Simulation summary

reaction step from Al(CH$_{3}$)$_{3}$I* and MoI$_{3}$* to Al(CH$_{3}$)$_{2}$I* and Mo(CH$_{3}$)I$_{3}$* on the Mo(110) facet
functional: harmonic transition-state theory on optB88-vdW//rev-vdW-DF2
remark: the same calculation in rev-vdW-DF2 missed its lab check on barriers; an adsorbate has partly split; a pose with a barely broken bond is lower; a bond is so stretched that an adsorbate may be little more than its pieces; close to its periodic image, so may depend on the cell's size; the barrier may be far too high, as the path may not begin at the reactant's lowest pose; only an estimate, as no saddle converged; a reactant or product has no intact minimum
base-10 logarithm of the per-site forward rate constant in s⁻¹ at 200 °C and unit coverages: 5.9
base-10 logarithm of the per-site forward rate constant in s⁻¹ at 300 °C and unit coverages: 7.0
base-10 logarithm of the per-site forward rate constant in s⁻¹ at 400 °C and unit coverages: 7.8

extra Mg atom in methyl-doped organosilicate glass (SiCOH) at one CH3 to three Si, charge state 0, averaged over the lowest-energy site in each cell
functional: r²SCAN+rVV10 on r²SCAN geometries
remark: not checked against measurements; the glass is a bond-switching model
E$_{sol}$ (ref. bulk Mg): 0.60 eV
solution energy relative to an isolated Mg atom: -1.21 eV

am-In$_{2}$O$_{3}$, In atom (bonded to 5 O; to 6 O without the defect; 2.74 Å from the defect) at interstitial H (charge -1; as a hydroxyl; nearest metals In at 2.6 Å, In at 2.7 Å, In at 2.7 Å, In at 3.2 Å and In at 3.2 Å)
functional: r²SCAN
remark: such values missed their lab check, which had only other elements; a learned potential made the glass; it may ionize in a larger cell; metals trap two of the electrons, and in HSE06 such forms are almost never as stable as charge +1; includes a lasting rearrangement of the glass
¹¹⁵In nuclear quadrupole coupling constant (C_Q): -268 MHz
quadrupolar asymmetry parameter η$_{Q}$: 0.28

the gas-phase dissociative electron attachment e⁻ + PbMe2 → PbMe + CH3⁻
functional: CCSD(T)//ωB97X-D3(BJ)
remark: not checked against measurements
reaction threshold energy from thermochemistry at 0 K: 1.83 eV

rutile SnO2 (P42/mnm), Au on Sn's site, charge +1, no free-carrier scattering, averaged over directions
functional: PBEsol (partly with r²SCAN force constants) + T-matrix and Boltzmann transport
remark: the same calculation in r2SCAN missed its lab check on dopants that give free carriers; the defect's scattering is probably a little low
defect density threshold for 10% suppression of κ$_{ph}$ at T = 300 K: 5.5e+19 cm⁻³
defect density threshold for 50% suppression of κ$_{ph}$ at T = 300 K: 7.8e+20 cm⁻³

amorphous SiO$_{2}$ surface with 4.1 OH nm⁻², etch step (*O)3SiF + HF(g) → (*O)2SiF2 + *OH (HF breaking the Si-O back bond), bonded neighbors of one Si in the initial state: F (1.58 Å), O (1.60 Å), O (1.61 Å), O (1.63 Å), lateral cell area 1.45 nm²
functional: r²SCAN+rVV10
remark: one patch of a glass that a learned potential made; one site of one small amorphous model; the reference surface relaxed to a lower form; the surface is metastable, as it has a lower form
Si-F separation at the saddle point (bond formed in the reaction): 1.93 Å
O-H separation at the saddle point (bond formed in the reaction): 1.15 Å
fluorine-hydrogen distance in the transition-state geometry, for the bond that breaks: 1.21 Å
silicon-oxygen distance in the transition-state geometry, for the bond that breaks: 1.78 Å
lower bound on the barrier's imaginary frequency along the reaction coordinate at the transition state: 698 1/cm

amorphous indium gallium oxide with an atomic In:Ga ratio of 1:1, 13 non-hydroxyl O atoms (those within 4 Å of the defect) at interstitial H (charge +1; as a hydroxyl; nearest metals In at 2.7 Å, In at 2.7 Å, In at 2.7 Å, Ga at 3.0 Å and In at 3.3 Å)
functional: r²SCAN
remark: not checked against measurements; a learned potential made the glass; without the cell's charged background, about 0.2 eV higher per unit of positive charge
initial-state contribution to the mean oxygen 1s binding-energy shift from the same atoms in the absence of the defect: -0.02 eV

a-InGaZnO$_{4}$ model prepared by cooling at 270 K/ps, Ga atom (neighbours O at 1.82, 1.85 and 1.88 Å; H at 1.57 Å; nearest metal Ga at 2.98 Å; 1.57 Å from the defect) at interstitial H (charge -1; as H on metal; nearest metals Ga at 1.6 Å, Ga at 2.3 Å, In at 2.5 Å, Ga at 3.0 Å and Ga at 3.2 Å)
functional: LAK on r²SCAN geometries
remark: such values missed their lab check; a learned potential made the glass; usually not the lowest form at this charge
⁷¹Ga quadrupolar coupling constant C_Q: -15.0 MHz
quadrupolar asymmetry parameter η$_{Q}$: 0.36